DFT results

gadolinium gallium oxide GdGaO2 (#26)
functional: r2SCAN
average volume per atom: 15.1 Å^3/atom

Ta2Zn4N (P-6)
functional: PBEsol
magnetic moment per atom: 0.00 μB per atom

FePd2Ga7 (I4/mmm), (211) surface
functional: r2SCAN
work function: 4.27 eV

Hf3Ti2Co2Pd13 intermetallic (#123)
functional: r2SCAN
formation energy: -0.71 eV per atom

Fe3Ni24Ge5 (Pm-3m)
functional: r2SCAN
maximum magnetic moment on an individual atom: 3.26 Bohr magnetons
net magnetization: 0.63 T
absolute DOS spin polarization at E_F: 52 %
FM stabilisation energy against the most favourable competing order: 38 meV per magnetic atom

Th3P2N2 (#166)
functional: HSE06
calculated smallest direct gap: 1.81 eV

NaLi3Sr2S4 (P4/nmm)
functional: r²SCAN+rVV10
average volume per atom: 20.8 Å^3/atom

Zr2SiSe6 (#14)
functional: r²SCAN+rVV10
ρ: 4.86 g cm⁻³
formation energy ΔE_cp relative to the most competing phases: 5 meV atom⁻¹
cohesion energy: 4.87 eV per atom

lithium copper oxide Li22Cu4O13 (#12)
functional: r2SCAN
average volume per atom: 8.7 Å^3/atom

Y2NiBi4 intermetallic (#129)
functional: r²SCAN+rVV10
magnetic moment per atom: 0.00 μB per atom

strontium yttrium hafnium nitride SrY3HfN5 (#11)
functional: r²SCAN+rVV10
magnetic moment per atom: 0.00 μB per atom

strontium ruthenium nitride SrRuN (#131), double counting: following, bands: pbesol, kelvin: 600
functional: PBEsol+DMFT at 600 K, paramagnetic
paramagnetic DMFT band gap: 0.0 eV
ratio of the DMFT effective mass to the band mass: 1.33
linear specific-heat coefficient γ (DMFT, per f.u.): 5.6 mJ/(mol K²)
maximum single-axis long-lived local moment of the paramagnetic phase from DMFT: 0.27 Bohr magnetons
maximum root-mean-square z component of the instantaneous local moment in DMFT: 1.56 Bohr magnetons

potassium barium iron oxide K2BaFe6O11 (#100)
functional: r²SCAN+U
magnetic moment per atom: 0.00 μB per atom

CoTe (P4/nmm)
functional: r²SCAN+rVV10
ρ: 7.05 g cm⁻³
cohesion energy: 3.74 eV per atom
total density of states (TDOS) at E_F: 0.692 per eV per atom
expt.: CoTe (B8, P63/mmc): density = 8.77 g/cm³

silver selenide Ag4Se (#14)
functional: r²SCAN+rVV10
magnetic moment per atom: 0.00 μB per atom

nickel molybdenum chloride Ni3Mo5Cl24 (#162)
functional: r²SCAN+U+rVV10
shear modulus: 7 GPa
E-modulus: 19 GPa